DFT results

With r2SCAN, we obtain for B solute atom at a CSL interface of Mo(110) and Ru(0001) (preferred site, one solute per 1.05 nm², interface cell of 15:16 surface cells, relative rotation 24.7°, strain applied to Ru 3% and 0.9%) (remark: an idealized interface, with no sites tried inside the Ru) a distance from the B solute to the nearest Ru atom of 1.99 Å, a distance from the B solute to the nearest Mo atom of 2.12 Å, a Bader partial charge of the B impurity atom of -0.46 e and a site volume of the B solute from Voronoi tessellation of 9.7 Å3.